Simulation summary

MACE-MPA-0 (machine-learned potential) gives SrMg5P4 (P-3m1) a bulk modulus B<sub>0</sub> of 61 GPa.

DFT (r2SCAN) gives Cs<sub>2</sub>BaClI<sub>3</sub> (Immm, #71) (remark: doubtful) an electron band mass of 0.39 m_e.

DFT (r2SCAN) predicts that Cd<sub>4</sub>Zn<sub>2</sub>S<sub>3</sub>Te<sub>3</sub> (Cm, #8) (under biaxial strain of -0.5% in the (001) plane) has a V/N of 28 Å3/atom.

Measurements on Cu2ZnSiS4 (phase not stated) find an optical gap of 3.25 eV (300 K, unpolarized, absorption). hybrid DFT (HSE06) gives Cu2ZnSiS4 (Ama2) a computed energy gap of 2.4 eV.

WC gives LaLuAsBi (R3m, #160) (remark: doubtful: it includes the strain energy of another functional's geometry) a formation enthalpy of -1.2 eV/atom.

DFT (PBEsol) gives Zr<sub>4</sub>TiVN<sub>6</sub> (Amm2, #38) a computed energy gap of 0.0 eV.

rVV10 predicts that YFeC<sub>2</sub> (P4/nmm, #129) has an atomic orbital magnetic moment (most magnetic element) of 0.030 μ_B, a Poisson's ratio (Voigt–Reuss–Hill average) of 0.286, a polycrystalline longitudinal elastic wave velocity v<sub>l</sub> of 6.860 km s⁻¹, a transverse sound velocity v<sub>t</sub> of the polycrystalline aggregate of 3.757 km s⁻¹ and a Debye temperature (elastic) of 548.6 K.

DFT (PBEsol) gives PtCoNi<sub>2</sub>Al<sub>4</sub> (Amm2, #38) a mass per unit volume of 8.099 g cm⁻³, an average nearest-neighbor distance ⟨d<sub>NN</sub>⟩ of 2.493 Å, a unit cell dimension a of 2.900 Å, a b-axis length of 5.802 Å, a cell parameter along the c axis of 11.68 Å and an avg. NN distance at the Pt site (14 neighbors) of 2.725 Å.

r2SCAN+D3(BJ) gives VSn2Se6 (C2/m) (+3% uniaxial strain along [010], other dimensions held) (remark: doubtful: the k-mesh, or the interpolation on it, may be too coarse) a magnetic moment per atom of 0.1 μB/atom.

HSE06+D3(BJ) predicts that RnF<sub>3</sub> (P2<sub>1</sub>/c, #14) (at the lattice parameters of XeF<sub>3</sub>) has a computed energy gap of 4.2 eV.

r2SCAN+SOC predicts that Nb<sub>6</sub>Co<sub>7</sub> μ phase has a computed energy gap of 0.0 eV.

DFT (r2SCAN) predicts that YPdGa (P-62m) (-0.8% biaxial strain in the (0001) plane) has a V/N of 19 Å3/atom.